Computed values

single Ta atom on unsupported 1H-phase MoSe₂ monolayer with a Mo vacancy and three of the Se atoms bonded to it also missing, cut from the upper face, adatom site after deposition from below | r2SCAN+rVV10 | Bader charge of Ta 1.23 e | Hirshfeld spin population of Ta, N↑ − N↓ 0.10 μB | total spin moment M_tot 1 μB | nearest-neighbor Ta–Se distance 2.48 angstrom | nearest-neighbor Ta–Mo distance 3.00 angstrom
bare Ta(110) surface, surface Ta atom (bonded to 10 Ta, and to Si of the adsorbate; 0.1 Å above the adsorbate-free surface's top heavy atom) beside reacted SiH3(NiPr2) (split into C6H14NSi (on Ta) and 3 × H (on Ta)), 0.81 nm⁻² coverage | r2SCAN on r2SCAN+rVV10 geometries (remark: other products may be lower) | Bader effective charge of tantalum in the ground state 0.11 e | Bader charge on core-ionised Ta, counting the hole's positive charge -0.61 e
bare cubic TaN(100), distorted, surface Ta atom (bonded to 5 N, and to Si of the adsorbate; 0.6 Å below the adsorbate-free surface's top heavy atom) beside intact adsorbed Si2Cl6, coverage 0.65 per nm² | r2SCAN on r2SCAN+rVV10 geometries (remark: the thin slab distorts; the surface is metastable, as it has a lower form; partly dissociated, with a bond stretched by over 18%) | Bader effective charge of tantalum in the ground state 1.71 e | Bader charge on core-ionised Ta, counting the hole's positive charge 1.19 e
ZrC (space group Fm3̄m), vacancy-mediated Ta diffusion, on the Zr sublattice, in a pair with one Zr vacancy | r2SCAN | net Bader charge of the Ta atom in the transition state 1.86 e | magnetic moment of Ta at the transition state 0 μB | defect relaxation volume in the saddle-point configuration 8.5 Å^3 | shortest Ta-C interatomic distance at the saddle point 2.00 angstrom
Cu (space group Fm3̄m), cleavage through a sheet of Ta on Cu sites in the (100) plane, Γ_Ta = 3.92 nm⁻² (1 per 4 primitive 2D cells), cell charge q = 0, cut between atomic planes spaced by 1.79 Å, post-cleavage state with Ta on the geometry-optimized surface | r2SCAN | Bader charge on Ta 0.98 e | shortest Ta-Cu interatomic distance 2.543 angstrom | Ta height above the topmost host atom 0.16 angstrom
hydroxylated wurtzite ZnO(0001), with 5.6 bridging OH per nm², Ta atom (in Cl4Ta; bonded to 4 Cl, and to 2 O of the surface) of reacted TaCl5 (split into Cl4Ta (on O and Zn) and Cl (on Zn)), coverage 0.92 per nm² | r2SCAN on r2SCAN+rVV10 geometries (remark: the slab has an unscreened polarization field; other products may be lower) | Bader effective charge of tantalum in the ground state 2.67 e